Relaxed structures from a DFT study of Mg on Si's site next to Ti on Si's site in SiC (P63mc)

They can include metastable forms and reference structures, such as a clean host or a free molecule. Learned potentials proposed many of the starting structures, and made any amorphous part.

A periodic cell (C200MgSi198Ti, net moment 2 μB), relaxed in HSE06:
400
Lattice="15.3638 0 0 -7.6819 13.3055 0 0 0 20.1123" pbc="T T T"
Si 3.073 -0.001 -0.002
Si 6.145 -0.001 0
Si 9.218 -0.001 -0.001
Si 4.609 2.66 -0.001
Si 7.682 2.66 -0.001
Si -3.072 5.323 -0.002
Si 3.073 5.322 -0.002
Si -4.607 7.985 -0.001
Si -1.536 7.984 -0.002
Si 1.536 7.984 -0.001
Si 7.682 7.984 -0.002
Si -6.144 10.645 -0.002
Si -3.072 10.645 -0.001
Si 0 10.644 -0.001
C 0 0.001 1.882
C 3.073 0 1.884
C 6.145 0 1.885
C 9.218 0 1.883
C 12.291 0.001 1.882
C -1.537 2.661 1.883
C 1.535 2.66 1.881
C 4.608 2.661 1.885
C 7.682 2.661 1.884
C 10.755 2.661 1.882
C -3.072 5.323 1.883
C -0.002 5.323 1.881
C 3.072 5.323 1.884
C 6.145 5.323 1.883
C 9.219 5.322 1.883
C -4.608 7.985 1.884
C -1.537 7.984 1.884
C 1.535 7.984 1.884
C 4.609 7.985 1.883
C 7.682 7.984 1.884
C -6.144 10.646 1.883
C -3.073 10.645 1.885
C -0.001 10.645 1.885
C 3.072 10.646 1.883
C 6.146 10.647 1.881
Si -0.001 1.775 2.51
Si 3.07 1.774 2.509
Si 6.145 1.774 2.511
Si 9.219 1.774 2.509
Si 12.291 1.774 2.511
Si -1.537 4.435 2.51
Si 1.533 4.434 2.506
Si 4.609 4.436 2.51
Si 7.681 4.436 2.509
Si 10.756 4.434 2.508
Si -3.072 7.097 2.512
Si -0.001 7.096 2.51
Si 3.072 7.098 2.511
Si 6.145 7.097 2.51
Si 9.221 7.097 2.507
Si -4.609 9.758 2.512
Si -1.537 9.758 2.513
Si 1.535 9.758 2.512
Si 4.609 9.76 2.508
Si 7.682 9.761 2.507
Si -6.146 12.42 2.511
Si -3.073 12.419 2.513
Si 0 12.419 2.513
Si 3.073 12.42 2.51
Si 6.145 12.421 2.509
C -0.003 1.775 4.401
C 3.068 1.774 4.399
C 6.144 1.775 4.402
C 9.22 1.774 4.399
C 12.29 1.775 4.402
C -1.539 4.434 4.401
C 1.529 4.433 4.393
C 4.608 4.437 4.402
C 7.682 4.436 4.401
C 10.757 4.433 4.398
C -3.073 7.096 4.403
C -0.003 7.095 4.4
C 3.072 7.099 4.401
C 6.145 7.098 4.404
C 9.222 7.096 4.397
C -4.609 9.759 4.405
C -1.537 9.758 4.405
C 1.535 9.759 4.403
C 4.609 9.764 4.397
C 7.682 9.764 4.396
C -6.147 12.421 4.403
C -3.074 12.42 4.405
C -0.001 12.419 4.405
C 3.072 12.423 4.4
C 6.145 12.424 4.399
Si -0.002 0.003 5.023
Si 3.07 0.001 5.023
Si 6.145 0.001 5.025
Si 9.218 0.001 5.023
Si 12.29 0.002 5.023
Si -1.538 2.661 5.024
Si 1.532 2.662 5.022
Si 4.603 2.661 5.014
Si 7.685 2.66 5.014
Si 10.755 2.661 5.023
Si -3.072 5.322 5.022
Si -0.004 5.321 5.022
Si 3.062 5.32 5.01
Si 6.146 5.324 5.023
Si 9.223 5.32 5.011
Si -4.608 7.984 5.023
Si -1.537 7.983 5.025
Si 1.532 7.982 5.02
Si 4.608 7.993 5.021
Si 7.686 7.989 5.006
Si -6.146 10.648 5.023
Si -3.073 10.645 5.026
Si 0 10.645 5.027
Si 3.072 10.65 5.019
Si 6.145 10.652 5.016
C -0.001 0.004 6.909
C 3.07 0.002 6.91
C 6.144 0.003 6.913
C 9.218 0.002 6.909
C 12.29 0.002 6.91
C 1.53 2.661 6.908
C 4.596 2.659 6.897
C 7.69 2.658 6.897
C 10.755 2.661 6.911
C 13.824 2.661 6.91
C -3.073 5.321 6.909
C -0.008 5.32 6.907
C 3.051 5.315 6.881
C 6.144 5.326 6.928
C 9.23 5.317 6.895
C -4.607 7.983 6.91
C -1.539 7.983 6.91
C 1.527 7.979 6.902
C 4.611 8.003 6.908
C 7.693 7.995 6.882
C -6.145 10.65 6.91
C -3.073 10.646 6.913
C -0.001 10.645 6.913
C 3.07 10.655 6.9
C 6.148 10.658 6.898
Si 1.533 0.89 7.539
Si 4.605 0.887 7.537
Si 7.683 0.886 7.538
Si 10.754 0.887 7.54
Si 13.826 0.888 7.54
Si -0.005 3.548 7.539
Si 6.142 3.527 7.504
Si 9.22 3.548 7.535
Si 12.291 3.548 7.54
Si 3.063 3.551 7.535
Si -1.539 6.209 7.539
Si 1.527 6.207 7.538
Si 4.569 6.215 7.517
Si 7.705 6.227 7.499
Si 10.76 6.21 7.537
Si -3.071 8.871 7.541
Si -0.004 8.869 7.542
Si 3.049 8.884 7.526
Si 6.17 8.888 7.517
Si 9.226 8.877 7.536
Si -4.609 11.535 7.539
Si -1.537 11.533 7.542
Si 1.535 11.535 7.54
Si 4.608 11.533 7.536
Si 7.683 11.539 7.539
C 4.431 6.21 9.321
C 1.532 0.888 9.433
C 4.598 0.868 9.431
C 7.689 0.871 9.432
C 10.756 0.887 9.434
C 13.825 0.888 9.433
C 6.146 3.302 9.357
C -0.01 3.544 9.433
C 3.051 3.534 9.43
C 9.223 3.546 9.433
C 12.29 3.546 9.434
C -1.547 6.209 9.432
C 1.49 6.203 9.43
C 10.781 6.211 9.432
C 7.912 6.335 9.352
C -3.07 8.874 9.433
C -0.027 8.871 9.434
C 2.948 8.943 9.386
C 6.266 8.938 9.376
C 9.263 8.896 9.43
C -4.604 11.536 9.431
C -1.538 11.533 9.433
C 4.608 11.533 9.43
C 1.525 11.55 9.433
C 7.692 11.555 9.433
Si 3.031 5.317 10.049
Mg 6.136 5.335 10.031
Si 1.506 7.981 10.049
Ti 4.6 7.995 9.999
Si 0 0.01 10.057
Si 9.224 0 10.061
Si 12.292 0 10.055
Si 4.568 2.639 10.071
Si 7.712 2.635 10.077
Si 1.523 2.656 10.057
Si 10.762 2.656 10.059
Si 13.824 2.657 10.057
Si -3.062 5.314 10.061
Si -0.02 5.317 10.057
Si 9.263 5.307 10.078
Si -4.593 7.987 10.059
Si -1.545 7.983 10.057
Si 7.721 8.037 10.066
Si -3.072 10.646 10.056
Si -0.003 10.645 10.054
Si -6.14 10.664 10.058
Si 3.056 10.664 10.055
Si 6.16 10.666 10.051
Si -4.621 13.302 10.059
Si -1.537 13.303 10.057
C -0.001 0.002 11.944
C 3.071 0 11.944
C 6.146 0 11.942
C 9.221 -0.001 11.945
C 1.532 2.659 11.944
C 4.606 2.659 11.949
C 10.757 2.659 11.946
C 13.826 2.659 11.943
C -3.07 5.319 11.946
C -0.004 5.319 11.944
C 3.07 5.317 11.942
C -4.605 7.982 11.944
C -1.538 7.981 11.943
C 1.534 7.979 11.94
C 7.689 7.987 11.949
C -6.144 10.648 11.943
C -3.072 10.645 11.941
C 0 10.643 11.941
C 3.073 10.646 11.943
C 6.147 10.645 11.941
C 4.609 13.304 11.942
C 7.689 2.656 11.954
C 9.228 5.318 11.955
C 4.612 7.976 12.03
C 6.169 5.31 12.127
Si -0.002 1.773 12.574
Si 3.068 1.773 12.577
Si 6.146 1.773 12.575
Si 9.224 1.769 12.581
Si 12.293 1.771 12.574
Si -1.535 4.432 12.576
Si 1.536 4.433 12.573
Si 4.61 4.435 12.587
Si 7.693 4.428 12.607
Si 10.763 4.431 12.581
Si -3.07 7.094 12.575
Si -0.001 7.094 12.572
Si 3.07 7.089 12.581
Si 6.154 7.093 12.6
Si 9.224 7.096 12.577
Si -4.608 9.758 12.571
Si -1.536 9.756 12.57
Si 1.537 9.754 12.569
Si 4.61 9.757 12.581
Si 7.683 9.761 12.576
Si -6.147 12.42 12.574
Si -3.073 12.418 12.571
Si 0.001 12.416 12.571
Si 3.074 12.416 12.575
Si 6.146 12.418 12.573
C 0 1.773 14.465
C 3.072 1.772 14.467
C 6.147 1.775 14.467
C 9.223 1.769 14.47
C 12.293 1.772 14.465
C -1.535 4.433 14.466
C 1.534 4.432 14.466
C 4.6 4.429 14.485
C 7.704 4.422 14.497
C 10.761 4.432 14.47
C -3.072 7.095 14.465
C -0.001 7.095 14.464
C 3.066 7.09 14.476
C 6.156 7.103 14.497
C 9.221 7.094 14.469
C -4.608 9.757 14.463
C -1.536 9.756 14.462
C 1.537 9.755 14.463
C 4.61 9.766 14.474
C 7.684 9.759 14.467
C -6.145 12.418 14.465
C -3.072 12.418 14.463
C 0.001 12.417 14.463
C 3.074 12.418 14.466
C 6.147 12.419 14.464
Si 0 0 15.085
Si 3.073 -0.001 15.086
Si 6.146 -0.001 15.085
Si -1.536 2.66 15.086
Si 1.536 2.66 15.086
Si 4.607 2.658 15.092
Si 7.688 2.654 15.098
Si 10.758 2.658 15.089
Si -3.069 5.321 15.088
Si 0 5.321 15.086
Si 3.068 5.319 15.095
Si 6.151 5.318 15.084
Si 9.228 5.319 15.098
Si -4.607 7.983 15.086
Si -1.535 7.983 15.084
Si 1.535 7.981 15.088
Si 4.608 7.985 15.086
Si 7.688 7.986 15.097
Si -6.144 10.644 15.086
Si -3.072 10.644 15.084
Si 0.001 10.642 15.083
Si 3.073 10.645 15.088
Si 6.146 10.646 15.089
Si 1.538 13.302 15.087
Si 4.61 13.304 15.086
C 0.001 -0.001 16.971
C 3.074 -0.001 16.971
C 12.292 -0.001 16.971
C -1.536 2.66 16.971
C 1.537 2.66 16.972
C 4.61 2.658 16.977
C 7.683 2.656 16.98
C 10.756 2.66 16.973
C -3.071 5.322 16.973
C 0 5.322 16.971
C 3.071 5.321 16.979
C 6.147 5.319 16.975
C 9.224 5.323 16.981
C -4.607 7.984 16.972
C -1.536 7.983 16.97
C 1.535 7.984 16.974
C 4.608 7.984 16.974
C 7.687 7.985 16.98
C -6.144 10.644 16.971
C -3.072 10.644 16.97
C 0 10.644 16.97
C 3.072 10.644 16.973
C 6.147 10.644 16.974
C -1.536 13.304 16.971
C 1.537 13.303 16.972
Si 1.537 0.886 17.598
Si 4.61 0.885 17.601
Si 7.682 0.883 17.603
Si 10.755 0.885 17.599
Si 13.828 0.886 17.599
Si 0 3.548 17.599
Si 3.073 3.547 17.602
Si 6.146 3.547 17.602
Si 9.22 3.547 17.602
Si 12.292 3.548 17.6
Si -1.535 6.21 17.599
Si 1.536 6.21 17.602
Si 4.61 6.208 17.6
Si 7.683 6.208 17.602
Si 10.758 6.21 17.603
Si -3.071 8.871 17.599
Si 0 8.87 17.6
Si 3.072 8.87 17.601
Si 6.146 8.87 17.6
Si 9.221 8.871 17.603
Si -4.608 11.531 17.599
Si -1.536 11.53 17.598
Si 1.536 11.53 17.6
Si 4.609 11.53 17.599
Si 7.683 11.531 17.6
C 1.537 0.886 19.489
C 4.61 0.886 19.492
C 7.682 0.885 19.493
C 10.754 0.886 19.49
C 13.828 0.887 19.489
C 0 3.548 19.489
C 3.073 3.547 19.492
C 6.146 3.547 19.493
C 9.219 3.547 19.492
C 12.291 3.548 19.49
C -1.536 6.21 19.49
C 1.536 6.21 19.492
C 4.609 6.209 19.491
C 7.683 6.209 19.493
C 10.756 6.21 19.493
C -3.072 8.871 19.49
C -0.001 8.871 19.491
C 3.072 8.87 19.492
C 6.146 8.871 19.491
C 9.22 8.871 19.493
C -4.608 11.531 19.49
C -1.536 11.531 19.49
C 1.535 11.531 19.491
C 4.609 11.531 19.49
C 7.683 11.532 19.49
Si 0.001 0 20.109
Si 12.291 0 20.109
Si -1.536 2.661 20.11
Si 1.536 2.66 20.109
Si 10.755 2.66 20.11
Si -0.001 5.322 20.109
Si 6.146 5.322 20.11
Si 9.219 5.322 20.11
Si 4.609 7.983 20.11
Si 3.072 10.644 20.11
Si 6.146 10.645 20.109

A periodic cell (C200MgSi198Ti, charge -1, net moment 1 μB), relaxed in HSE06:
400
Lattice="15.3638 0 0 -7.6819 13.3055 0 0 0 20.1123" pbc="T T T"
Si 6.146 -0.001 -0.001
Si 9.218 -0.001 -0.002
Si 4.609 2.661 -0.001
Si 7.682 2.661 -0.002
Si -3.071 5.323 -0.001
Si 0 5.323 -0.001
Si 3.072 5.323 0
Si 6.146 5.322 -0.002
Si 9.219 5.322 -0.002
Si -4.608 7.983 -0.001
Si -1.536 7.983 -0.001
Si 1.536 7.983 -0.001
Si 4.608 7.983 -0.002
Si -3.072 10.643 -0.001
Si 0 10.643 0
Si 3.072 10.643 -0.002
C 0 0 1.882
C 3.071 -0.001 1.881
C 6.145 -0.001 1.884
C 9.219 -0.001 1.883
C 12.293 -0.001 1.88
C -1.535 2.661 1.882
C 1.535 2.661 1.881
C 4.608 2.661 1.884
C 7.682 2.662 1.882
C 10.756 2.66 1.881
C -3.07 5.323 1.883
C 0 5.323 1.884
C 3.072 5.323 1.885
C 6.146 5.323 1.883
C 9.219 5.323 1.883
C -4.607 7.985 1.883
C -1.536 7.984 1.885
C 1.536 7.984 1.885
C 4.609 7.984 1.883
C 7.682 7.985 1.881
C -6.145 10.645 1.882
C -3.073 10.644 1.884
C 0 10.643 1.885
C 3.073 10.644 1.883
C 6.146 10.645 1.881
Si 0 1.773 2.512
Si 3.07 1.773 2.508
Si 6.147 1.775 2.511
Si 9.219 1.775 2.51
Si 12.293 1.773 2.509
Si -1.536 4.435 2.513
Si 1.536 4.435 2.512
Si 4.61 4.436 2.513
Si 7.682 4.435 2.513
Si 10.757 4.435 2.51
Si -3.072 7.096 2.514
Si 0 7.096 2.515
Si 3.073 7.097 2.514
Si 6.146 7.098 2.51
Si 9.22 7.098 2.509
Si -4.609 9.758 2.513
Si -1.536 9.757 2.514
Si 1.537 9.757 2.514
Si 4.61 9.758 2.511
Si 7.682 9.759 2.51
Si -6.146 12.418 2.511
Si -3.074 12.418 2.51
Si 0 12.418 2.512
Si 3.075 12.418 2.509
Si 6.146 12.418 2.511
C 0 1.772 4.401
C 3.067 1.771 4.393
C 6.146 1.776 4.4
C 9.22 1.775 4.398
C 12.296 1.771 4.395
C -1.535 4.434 4.403
C 1.535 4.434 4.401
C 4.61 4.437 4.401
C 7.683 4.437 4.402
C 10.76 4.434 4.395
C -3.072 7.097 4.405
C 0.001 7.096 4.406
C 3.073 7.097 4.404
C 6.147 7.101 4.398
C 9.22 7.101 4.395
C -4.609 9.759 4.403
C -1.536 9.758 4.406
C 1.537 9.758 4.406
C 4.61 9.76 4.4
C 7.683 9.762 4.399
C -6.147 12.418 4.401
C -3.077 12.418 4.398
C 0 12.419 4.401
C 3.077 12.417 4.397
C 6.147 12.418 4.402
Si 0 0 5.025
Si 3.07 0.001 5.024
Si 6.14 0.001 5.015
Si 9.224 0.001 5.014
Si 12.294 0 5.024
Si -1.535 2.659 5.025
Si 1.535 2.659 5.024
Si 4.601 2.658 5.014
Si 7.685 2.663 5.03
Si 10.762 2.659 5.018
Si -3.072 5.321 5.027
Si 0 5.321 5.027
Si 3.071 5.32 5.023
Si 6.148 5.329 5.026
Si 9.225 5.326 5.014
Si -4.609 7.984 5.026
Si -1.536 7.984 5.028
Si 1.538 7.983 5.029
Si 4.61 7.987 5.021
Si 7.684 7.989 5.019
Si -6.146 10.646 5.025
Si -3.074 10.646 5.025
Si 0 10.646 5.027
Si 3.075 10.646 5.025
Si 6.147 10.645 5.025
C 3.069 -0.001 6.908
C -1.533 2.659 6.908
C 1.532 2.658 6.908
C 4.591 2.653 6.882
C 7.688 2.667 6.92
C 10.77 2.654 6.889
C -3.069 5.321 6.911
C -0.001 5.321 6.911
C 3.066 5.317 6.904
C 6.15 5.337 6.909
C 9.232 5.33 6.879
C -4.606 7.987 6.91
C -1.535 7.985 6.913
C 1.537 7.984 6.914
C 4.608 7.992 6.901
C 7.686 7.995 6.898
C -6.145 10.648 6.909
C -3.074 10.647 6.91
C 0 10.648 6.913
C 3.074 10.646 6.909
C 6.146 10.645 6.91
C -1.548 13.303 6.894
C 1.548 13.302 6.892
C 4.612 13.304 6.909
C 7.681 13.304 6.91
Si 1.533 0.887 7.541
Si 4.603 0.891 7.537
Si 7.683 0.873 7.5
Si 10.759 0.892 7.535
Si 13.828 0.887 7.541
Si -0.001 3.546 7.542
Si 3.068 3.544 7.542
Si 6.117 3.545 7.524
Si 12.296 3.545 7.545
Si 9.254 3.564 7.542
Si -1.536 6.209 7.543
Si 1.534 6.208 7.544
Si 4.592 6.218 7.531
Si 7.712 6.22 7.52
Si 10.76 6.211 7.544
Si -3.072 8.873 7.542
Si 0.001 8.873 7.543
Si 3.074 8.874 7.542
Si 6.148 8.869 7.537
Si 9.221 8.875 7.541
Si -4.611 11.534 7.541
Si -1.539 11.535 7.538
Si 1.54 11.535 7.538
Si 4.611 11.532 7.541
Si 7.682 11.531 7.541
C 7.68 0.637 9.345
C 5.965 3.54 9.326
C 1.527 0.883 9.434
C 4.584 0.874 9.432
C 10.764 0.891 9.429
C 13.831 0.885 9.433
C -0.002 3.548 9.434
C 3.027 3.54 9.434
C 12.335 3.545 9.436
C 9.401 3.638 9.352
C -1.531 6.215 9.433
C 1.512 6.211 9.435
C 10.8 6.241 9.434
C 4.49 6.279 9.39
C 7.807 6.27 9.376
C -3.065 8.88 9.433
C 0 8.876 9.434
C 3.064 8.89 9.434
C 6.148 8.871 9.431
C 9.231 8.893 9.433
C -4.612 11.533 9.433
C -1.545 11.52 9.432
C 1.546 11.521 9.432
C 4.613 11.533 9.434
C 7.681 11.532 9.433
Si 10.777 2.684 10.044
Si 3.046 5.319 10.05
Ti 6.145 5.319 10.002
Si 9.269 5.324 10.038
Si 7.7 7.993 10.049
Si 12.295 0.003 10.055
Si -1.524 2.66 10.058
Si 1.518 2.658 10.057
Si 4.57 2.66 10.053
Mg 7.701 2.697 10.057
Si -3.059 5.322 10.053
Si -0.008 5.321 10.056
Si -4.6 7.996 10.056
Si -1.534 7.986 10.055
Si 1.535 7.985 10.054
Si 4.596 8 10.054
Si -3.082 10.644 10.059
Si 0.001 10.648 10.057
Si 3.079 10.648 10.059
Si 6.147 10.643 10.054
Si -6.145 10.651 10.057
Si -4.623 13.301 10.058
Si -1.577 13.295 10.074
Si 1.571 13.293 10.072
Si 7.678 13.303 10.056
C 12.292 -0.001 11.943
C -1.534 2.658 11.946
C 1.531 2.657 11.946
C 4.602 2.655 11.948
C 10.757 2.66 11.943
C -3.07 5.321 11.943
C -0.002 5.321 11.944
C 3.069 5.319 11.943
C 9.221 5.318 11.941
C -4.609 7.986 11.944
C -1.536 7.985 11.942
C 1.536 7.984 11.942
C 4.609 7.985 11.944
C 7.683 7.982 11.941
C -6.147 10.645 11.944
C -3.076 10.645 11.945
C 0 10.647 11.943
C 3.075 10.646 11.945
C 6.146 10.643 11.942
C -4.615 13.303 11.946
C 7.68 13.303 11.944
C 6.139 0.002 11.953
C 9.222 0.001 11.951
C 6.146 5.313 12.036
C 7.682 2.646 12.129
Si -0.002 1.772 12.575
Si 3.072 1.774 12.575
Si 6.154 1.785 12.599
Si 9.209 1.784 12.597
Si 12.287 1.777 12.57
Si -1.538 4.433 12.571
Si 1.535 4.433 12.571
Si 4.607 4.426 12.583
Si 7.687 4.412 12.602
Si 10.752 4.431 12.569
Si -3.074 7.094 12.568
Si 0 7.095 12.568
Si 3.074 7.092 12.568
Si 6.146 7.091 12.579
Si 9.218 7.086 12.567
Si -4.611 9.756 12.573
Si -1.537 9.759 12.569
Si 1.537 9.758 12.57
Si 4.609 9.755 12.573
Si 7.682 9.753 12.57
Si -6.148 12.417 12.574
Si -3.076 12.42 12.577
Si -0.001 12.424 12.572
Si 3.073 12.42 12.576
Si 6.144 12.417 12.571
C -0.001 1.772 14.467
C 3.066 1.771 14.469
C 6.124 1.763 14.497
C 9.24 1.761 14.495
C 12.295 1.772 14.466
C -1.536 4.434 14.465
C 1.534 4.434 14.465
C 4.601 4.428 14.481
C 7.69 4.448 14.502
C 10.756 4.433 14.468
C -3.072 7.096 14.463
C 0 7.096 14.462
C 3.073 7.094 14.464
C 6.144 7.106 14.475
C 9.219 7.097 14.464
C -4.61 9.757 14.465
C -1.537 9.758 14.463
C 1.536 9.757 14.463
C 4.608 9.757 14.465
C 7.682 9.757 14.464
C -6.148 12.417 14.466
C -3.076 12.415 14.468
C -0.001 12.421 14.468
C 3.075 12.415 14.468
C 6.145 12.417 14.464
Si 3.07 -0.001 15.086
Si 6.14 -0.001 15.095
Si 9.223 -0.001 15.094
Si 12.291 0 15.084
Si -1.537 2.66 15.084
Si 1.534 2.66 15.085
Si 4.602 2.656 15.099
Si 7.684 2.657 15.076
Si 10.759 2.658 15.094
Si -0.001 5.321 15.083
Si 3.071 5.319 15.088
Si 6.146 5.323 15.086
Si 9.22 5.323 15.095
Si 12.289 5.32 15.083
Si -1.537 7.983 15.082
Si 1.537 7.982 15.082
Si 4.609 7.984 15.086
Si 7.683 7.983 15.086
Si 10.754 7.981 15.082
Si -3.074 10.643 15.084
Si 0 10.647 15.083
Si 3.073 10.643 15.084
Si 6.146 10.643 15.083
Si 9.217 10.643 15.083
Si 7.681 13.304 15.084
C -0.001 -0.001 16.971
C 3.072 -0.001 16.973
C 12.291 -0.001 16.971
C -1.536 2.661 16.972
C 1.535 2.661 16.973
C 4.604 2.661 16.984
C 7.682 2.658 16.974
C 10.759 2.663 16.98
C -3.071 5.323 16.972
C 0 5.323 16.97
C 3.07 5.323 16.975
C 6.142 5.323 16.977
C 9.224 5.324 16.981
C -4.608 7.983 16.971
C -1.536 7.983 16.969
C 1.536 7.983 16.97
C 4.607 7.983 16.974
C 7.683 7.983 16.973
C -6.146 10.643 16.971
C -3.073 10.643 16.971
C 0 10.643 16.971
C 3.072 10.643 16.971
C 6.145 10.643 16.97
C -1.537 13.3 16.981
C 1.536 13.3 16.98
Si 1.536 0.887 17.598
Si 4.609 0.886 17.603
Si 7.682 0.887 17.601
Si 10.754 0.887 17.6
Si 13.827 0.887 17.598
Si -0.001 3.548 17.598
Si 3.071 3.549 17.603
Si 6.146 3.547 17.599
Si 9.217 3.547 17.599
Si 12.292 3.549 17.601
Si -1.536 6.209 17.597
Si 1.535 6.209 17.599
Si 4.608 6.208 17.601
Si 7.682 6.207 17.599
Si 10.757 6.209 17.602
Si -3.073 8.869 17.597
Si 0 8.87 17.597
Si 3.072 8.869 17.599
Si 6.145 8.869 17.598
Si 9.219 8.869 17.598
Si -4.609 11.53 17.598
Si -1.536 11.529 17.602
Si 1.536 11.529 17.602
Si 4.609 11.53 17.597
Si 7.682 11.53 17.597
C 1.536 0.887 19.49
C 4.609 0.886 19.493
C 7.682 0.886 19.493
C 10.755 0.886 19.491
C 13.828 0.887 19.489
C 0 3.549 19.489
C 3.071 3.549 19.494
C 6.145 3.548 19.492
C 9.219 3.548 19.492
C 12.293 3.549 19.492
C -1.535 6.21 19.49
C 1.535 6.21 19.491
C 4.608 6.209 19.493
C 7.682 6.209 19.491
C 10.757 6.21 19.493
C -3.072 8.87 19.49
C 0 8.87 19.49
C 3.072 8.87 19.491
C 6.145 8.87 19.489
C 9.22 8.87 19.49
C -4.609 11.53 19.489
C -1.536 11.529 19.493
C 1.536 11.529 19.493
C 4.609 11.53 19.489
C 7.682 11.531 19.489
Si 0 0 20.109
Si 3.072 -0.001 20.109
Si 12.292 -0.001 20.109
Si -1.536 2.662 20.11
Si 1.535 2.662 20.11
Si 10.755 2.661 20.11
Si 7.682 7.983 20.109
Si -6.145 10.644 20.11
Si 6.145 10.644 20.109
